First-principles data

PW91 gives a neutral vacancy on the magnesium sublattice in strontium magnesium rhenium oxide (Sr2MgReO6) in No. 225 (40-atom cell, from the pure elements) (remark: doubtful: it includes the strain energy of another functional's geometry) a formation energy of 4.5 eV.
r²SCAN gives a neutral vacancy on the cadmium sublattice in Cd2ZnS2Se in No. 119 (30-atom cell, from the pure elements) a formation energy of 3.5 eV.
PBE+D3 gives a (110)-oriented surface of cesium rubidium iodide (Cs2RbI3) in No. 139 (11.3 Å film) (remark: doubtful: it includes the strain energy of another functional's geometry) a surface energy of 0.1 J/m².
PBEsol gives a (001)-oriented surface of tin germanide (Sn4Ge3) in No. 12 (18.4 Å film) a density of states within about 0.2 eV of the Fermi level of 0.473 states/eV per atom.
r²SCAN predicts that K2NiF4-type Sr2VO4(001) (6.3 Å film) (remark: doubtful: it includes the strain energy of another functional's geometry) has a surface energy of 0.7 J/m².
vdW-DF-cx predicts that NbSSe in No. 160 has a density of states within about 0.2 eV of the Fermi level of 0.907 states/eV per atom and a mean Fermi velocity of 2.273 10⁵ m/s.
PBEsol predicts that a (110)-oriented surface of titanium niobium germanide (TiNbGe4) in No. 22 (4.3 Å film) has a mean distance to the nearest neighbour of 2.590 Å, a distance between the film's outermost nuclei of 3.714 Å and a shortest distance between two atoms of 2.550 Å.
PBE+D3(BJ) predicts that BiSbSe3 in No. 160 has a volume of 27 Å³ per atom.
PBE+D3(BJ) predicts that the (100) surface of GaAl4Sb5 in Imm2 (6.5 Å film) has an ionization potential of 4.7 eV.
PBEsol predicts that a (10-10)-oriented slab of vanadium phosphide (VP) (about 8 Å thick) has a calculated band gap of 0.0 eV.
PBEsol predicts that lanthanum hafnium titanium oxide (La2HfTiO7) in No. 74 (remark: doubtful) has a mean electron effective mass of 1.53 electron masses.
MACE-MPA-0 (machine-learned potential) predicts that HfSnGeSiO8 in No. 47 (remark: doubtful: the cell and its end members may not have kept one structure) has an energy of mixing from HfGe2SiO8 and HfSn2SiO8 in the Pmmm structure of 35.55 meV/atom.
MACE-MPA-0 (machine-learned potential) gives a silver substitutional on ruthenium in Heusler TiAlRu2 in No. 225 (1 in 16) a substitution energy of 1.0 eV.
PET-OMAD-S (machine-learned potential) gives M'-type YTaO4(010) (11.1 Å film) a surface energy of 0.7 J/m².
LDA predicts that a sheet of SnPtSe4 in P2/m (1 layer) has an ionization potential of 5.6 eV.
MACE-MPA-0 (machine-learned potential) gives a neutral vacancy on the oxygen sublattice (next to 1 Si) in Zr2SiGeO8 in No. 82 (24-atom cell, from the pure elements) a formation energy of 5.6 eV.